{"compound": "CuMgInTe3", "space_group": "C2221", "method": "r²SCAN", "K_0 [GPa]": 44}